Crystal	Space group	System	Functional	Theoretical energy gap [eV]
tetragonal Ag$_4$Pd$_5$Pt(110)	P4/mmm, No. 123	slab thickness = 5.9 Å	hybrid DFT (HSE06)	0.00
Co5NiB2	C2	-	DFT (r2SCAN)	0.00